Computed values

At the PET-OMat-S (machine-learned potential) level, Pt2NiCuAl2 in R3m shows a modulus of rigidity (Hill average) of 10.32 GPa, an E_VRH of 30.18 GPa, an elastic tensor component C11 of 143.0 GPa, an elastic tensor component C12 of 126.0 GPa, an elastic tensor component C13 of 124.1 GPa and an elastic tensor component C33 of 171.0 GPa.
At the rVV10 level, ordered Hf0.5Zr0.5PtS4 in C2/m shows a modulus of rigidity (Hill average) of 29.56 GPa, an E_VRH of 72.87 GPa, a highest Gamma-point phonon wavenumber of the calculated cell of 327.1 1/cm, an E_mix (ref. HfPtS4 and ZrPtS4, both P-3m1) of 0.179 meV/atom and a Poisson's ratio (Voigt–Reuss–Hill average) of 0.233.
According to PET-MAD-S 1.6 (machine-learned potential), Rh3AsP in I212121 has a modulus of rigidity (Hill average) of 35.41 GPa, an E_VRH of 100.1 GPa, a highest Gamma-point phonon wavenumber of the calculated cell of 406.1 1/cm, a Poisson's ratio (Voigt–Reuss–Hill average) of 0.413, an aggregate compressional wave velocity VP of 5.062 km/s and a transverse wave speed cT in a polycrystalline solid of 1.944 km/s.
According to PBEsol, Cs2TiSe3 in Cmcm has a modulus of rigidity (Hill average) of 10.24 GPa, an E_VRH of 26.69 GPa, a Poisson's ratio (Voigt–Reuss–Hill average) of 0.303, an aggregate compressional wave velocity VP of 2.831 km/s and a transverse wave speed cT in a polycrystalline solid of 1.504 km/s.
According to PBEsol, Ag6N2O6SeS in R3 has a modulus of rigidity (Hill average) of 9.36 GPa, an E_VRH of 26.33 GPa, a highest Gamma-point phonon wavenumber of the calculated cell of 991.7 1/cm, an E_mix (ref. Ag3NO3Se and Ag3NO3S, both R3c) of 1.899 meV/atom, a Poisson's ratio (Voigt–Reuss–Hill average) of 0.407 and an aggregate compressional wave velocity VP of 3.059 km/s.
According to MACE-MPA-0 (machine-learned potential), BaSm2O3 in P-3m1 has a modulus of rigidity (Hill average) of 52.37 GPa, an E_VRH of 134.5 GPa, an elastic tensor component C11 of 181.1 GPa, an elastic tensor component C12 of 73.06 GPa, an elastic tensor component C13 of 70.96 GPa and an elastic tensor component C33 of 148.8 GPa.
According to PET-MAD-S 1.6 (machine-learned potential), RbClF6 in R-3m has a modulus of rigidity (Hill average) of 7.02 GPa, an E_VRH of 18.85 GPa, an elastic tensor component C11 of 38.72 GPa, an elastic tensor component C12 of 14.67 GPa, an elastic tensor component C13 of 6.66 GPa and an elastic tensor component C33 of 45.39 GPa.
According to PBEsol, HgZnSe2 in Cm has a modulus of rigidity (Hill average) of 20.03 GPa, an E_VRH of 53.81 GPa, a Poisson's ratio (Voigt–Reuss–Hill average) of 0.344, an aggregate compressional wave velocity VP of 3.479 km/s, a transverse wave speed cT in a polycrystalline solid of 1.699 km/s and a Debye temperature from elastic wave velocities of 193.4 K.
At the MACE-MPA-0 (machine-learned potential) level, WMoRuCu in Pmm2 shows a modulus of rigidity (Hill average) of 40.38 GPa, an E_VRH of 115.2 GPa, a Poisson's ratio (Voigt–Reuss–Hill average) of 0.426, an aggregate compressional wave velocity VP of 4.954 km/s, a transverse wave speed cT in a polycrystalline solid of 1.780 km/s and a Debye temperature from elastic wave velocities of 247.0 K.
According to PET-OMat-S (machine-learned potential), RhNiSb in P4/nmm has a modulus of rigidity (Hill average) of 36.63 GPa, an E_VRH of 102.1 GPa, an elastic tensor component C11 of 192.1 GPa, an elastic tensor component C12 of 164.9 GPa, an elastic tensor component C13 of 116.5 GPa and an elastic tensor component C33 of 271.4 GPa.
According to PET-OMat-S (machine-learned potential), ordered Cs0.5Na0.5ZnP in P4mm has a modulus of rigidity (Hill average) of 13.42 GPa, an E_VRH of 34.64 GPa, an elastic tensor component C11 of 72.31 GPa, an elastic tensor component C12 of 16.88 GPa, an elastic tensor component C13 of 11.98 GPa and an elastic tensor component C33 of 36.33 GPa.
At the PBEsol level, ordered Sr0.5Ca0.5C2N2S2 in C2 shows a modulus of rigidity (Hill average) of 15.76 GPa, an E_VRH of 39.94 GPa, a Poisson's ratio (Voigt–Reuss–Hill average) of 0.267, an aggregate compressional wave velocity VP of 4.528 km/s and a transverse wave speed cT in a polycrystalline solid of 2.552 km/s.
According to PET-OMat-S (machine-learned potential), ordered Cd0.8Zn0.2S0.8Se0.2 in R3m has a modulus of rigidity (Hill average) of 19.09 GPa, an E_VRH of 51.19 GPa, an elastic tensor component C11 of 84.00 GPa, an elastic tensor component C12 of 40.16 GPa, an elastic tensor component C13 of 35.37 GPa and an elastic tensor component C33 of 91.73 GPa.
At the PBEsol level, Cd2AsAt in I-42d shows a modulus of rigidity (Hill average) of 9.72 GPa, an E_VRH of 26.58 GPa, an elastic tensor component C11 of 39.91 GPa, an elastic tensor component C12 of 29.09 GPa, an elastic tensor component C13 of 29.72 GPa and an elastic tensor component C33 of 46.22 GPa.
According to PET-MAD-S 1.6 (machine-learned potential), Be2PbS3 in P-3m1 has a modulus of rigidity (Hill average) of 30.39 GPa, an E_VRH of 82.10 GPa, an elastic tensor component C11 of 130.6 GPa, an elastic tensor component C12 of 72.82 GPa, an elastic tensor component C13 of 56.10 GPa and an elastic tensor component C33 of 202.8 GPa.
At the PET-MAD-S 1.6 (machine-learned potential) level, Hf6ZrTiRh4 in I4mm shows a modulus of rigidity (Hill average) of 46.47 GPa, an E_VRH of 124.4 GPa, a highest Gamma-point phonon wavenumber of the calculated cell of 227.1 1/cm, an E_mix (ref. Hf3ZrRh2 and Hf3TiRh2, both P4mm) of 9.363 meV/atom, a Poisson's ratio (Voigt–Reuss–Hill average) of 0.338 and an aggregate compressional wave velocity VP of 3.947 km/s.
At the PET-OMat-S (machine-learned potential) level, MoAu8 in I4/mmm shows a modulus of rigidity (Hill average) of 18.33 GPa, an E_VRH of 52.62 GPa, an elastic tensor component C11 of 162.9 GPa, an elastic tensor component C12 of 117.9 GPa, an elastic tensor component C13 of 128.4 GPa and an elastic tensor component C33 of 142.2 GPa.
At the MACE-MPA-0 (machine-learned potential) level, ZnZr2Sn in I4/mmm shows a modulus of rigidity (Hill average) of 33.75 GPa, an E_VRH of 90.28 GPa, an elastic tensor component C11 of 104.3 GPa, an elastic tensor component C12 of 82.10 GPa, an elastic tensor component C13 of 79.63 GPa and an elastic tensor component C33 of 156.5 GPa.
At the EAM (force field) level, AgNi5 in Pmmm shows a modulus of rigidity (Hill average) of 50.24 GPa, an E_VRH of 133.5 GPa, a Poisson's ratio (Voigt–Reuss–Hill average) of 0.329, an aggregate compressional wave velocity VP of 4.667 km/s, a transverse wave speed cT in a polycrystalline solid of 2.357 km/s and a Debye temperature from elastic wave velocities of 341.0 K.
According to PET-MAD-S 1.6 (machine-learned potential), RaSrPd2O6 in P3m1 has a modulus of rigidity (Hill average) of 31.50 GPa, an E_VRH of 82.79 GPa, a highest Gamma-point phonon wavenumber of the calculated cell of 605.0 1/cm and a Poisson's ratio (Voigt–Reuss–Hill average) of 0.314.
At the PET-OMat-S (machine-learned potential) level, CaNiPdSi2 in I-4m2 shows a modulus of rigidity (Hill average) of 43.91 GPa, an E_VRH of 115.4 GPa, an elastic tensor component C11 of 165.3 GPa, an elastic tensor component C12 of 53.21 GPa, an elastic tensor component C13 of 82.72 GPa and an elastic tensor component C33 of 171.1 GPa.
At the PBEsol level, ordered In0.75Al0.25As0.5Sb0.5 in Cmm2 shows a modulus of rigidity (Hill average) of 24.05 GPa, an E_VRH of 62.31 GPa, a Poisson's ratio (Voigt–Reuss–Hill average) of 0.295, a Vickers hardness (empirical model) of 3.632 GPa, an aggregate compressional wave velocity VP of 3.947 km/s and a transverse wave speed cT in a polycrystalline solid of 2.127 km/s.
According to MACE-MPA-0 (machine-learned potential), BaSrBiSbO6 in Cm (remark: doubtful: the cell is unstable against strain in DFT) has a modulus of rigidity (Hill average) of 40.89 GPa, an E_VRH of 110.0 GPa, a Poisson's ratio (Voigt–Reuss–Hill average) of 0.345, an aggregate compressional wave velocity VP of 5.019 km/s, a transverse wave speed cT in a polycrystalline solid of 2.444 km/s and a Debye temperature from elastic wave velocities of 325.7 K.
According to PET-OMAD-S (machine-learned potential), V5Pd in Cmmm has a modulus of rigidity (Hill average) of 66.38 GPa, an E_VRH of 178.3 GPa, a Poisson's ratio (Voigt–Reuss–Hill average) of 0.343, an aggregate compressional wave velocity VP of 6.044 km/s, a transverse wave speed cT in a polycrystalline solid of 2.956 km/s and a Debye temperature from elastic wave velocities of 418.8 K.
At the EAM (force field) level, W10CuAg in Immm shows a modulus of rigidity (Hill average) of 127.5 GPa, an E_VRH of 326.4 GPa, a highest Gamma-point phonon wavenumber of the calculated cell of 233.5 1/cm, an E_mix (ref. W5Ag and W5Cu, both Cmmm) of 4.433 meV/atom, a Poisson's ratio (Voigt–Reuss–Hill average) of 0.280 and an aggregate compressional wave velocity VP of 4.897 km/s.
According to PBEsol, PbSn4S5 in C2/m has a modulus of rigidity (Hill average) of 33.26 GPa, an E_VRH of 84.32 GPa, a Poisson's ratio (Voigt–Reuss–Hill average) of 0.268, an aggregate compressional wave velocity VP of 4.245 km/s, a transverse wave speed cT in a polycrystalline solid of 2.392 km/s and a Debye temperature from elastic wave velocities of 274.4 K.
At the MACE-MPA-0 (machine-learned potential) level, Sc2HfCu in P4/mmm shows a modulus of rigidity (Hill average) of 42.48 GPa, an E_VRH of 107.4 GPa, an elastic tensor component C11 of 140.2 GPa, an elastic tensor component C12 of 37.14 GPa, an elastic tensor component C13 of 53.69 GPa and an elastic tensor component C33 of 112.5 GPa.
At the r2SCAN level, K2AgOBr in P4/mmm shows a modulus of rigidity (Hill average) of 18.52 GPa, an E_VRH of 46.85 GPa, an elastic tensor component C11 of 51.45 GPa, an elastic tensor component C12 of 11.12 GPa and an elastic tensor component C13 of 17.22 GPa.
According to PET-OMat-S (machine-learned potential), ZrMnPt in P4/nmm (remark: not the ground state) has a modulus of rigidity (Hill average) of 44.18 GPa, an E_VRH of 116.6 GPa, an elastic tensor component C11 of 140.8 GPa, an elastic tensor component C12 of 107.8 GPa, an elastic tensor component C13 of 77.60 GPa and an elastic tensor component C33 of 161.2 GPa.
At the MACE-MPA-0 (machine-learned potential) level, CaPd2PAs in I4mm shows a modulus of rigidity (Hill average) of 24.73 GPa, an E_VRH of 68.09 GPa, an elastic tensor component C11 of 134.6 GPa, an elastic tensor component C12 of 46.12 GPa, an elastic tensor component C13 of 85.05 GPa and an elastic tensor component C33 of 142.2 GPa.
At the PBEsol level, YSbO4 in I41/amd shows a modulus of rigidity (Hill average) of 45.76 GPa, an E_VRH of 122.8 GPa, an elastic tensor component C11 of 215.8 GPa, an elastic tensor component C12 of 55.91 GPa and an elastic tensor component C13 of 91.13 GPa.
At the MACE-MPA-0 (machine-learned potential) level, Hf2AlSi2 in Immm shows a modulus of rigidity (Hill average) of 86.86 GPa, an E_VRH of 217.0 GPa, a Poisson's ratio (Voigt–Reuss–Hill average) of 0.249, an aggregate compressional wave velocity VP of 5.421 km/s, a transverse wave speed cT in a polycrystalline solid of 3.134 km/s and a Debye temperature from elastic wave velocities of 406.6 K.